{"compound": "CH₃C(C)CH₃(ads) → CH₃C(C)CH₂(ads) + H(ads) on the Ru(101̄1) surface", "method": "rev-vdW-DF2", "remark": "not checked against measurements", "ΔEr (each adsorbed species calculated separately) [eV]": -0.50}
{"compound": "bare (110) face of molybdenum", "system": "reaction EtOH → C2H5O* + H* (by C-H scission; EtOH = ethanol), in-plane cell area 1.12 nm²", "method": "optB88-vdW//r2SCAN+rVV10", "remark": "not checked against measurements", "ΔEr for forming the adsorbed products from the non-interacting reactants [eV]": -1.38}